Calculated properties

compound, system, theory, Pt-F distance (bond that the reaction breaks) [Å], Pt-F Mayer bond order (bond that the reaction breaks), Si-N distance (bond that the reaction breaks) [Å], Si-N Mayer bond order (bond that the reaction breaks), Pt-N distance (bond that the reaction forms) [Å], Pt-N Mayer bond order (bond that the reaction forms)
the reactant complex of the gas-phase ligand exchange PtF6 + SiH3N(CH3)2 → Pt(N(CH3)2)F5 + SiH3F, triplet, ωB97X-D3(BJ), 1.98, 0.50, 1.83, 0.79, 3.61, 0.00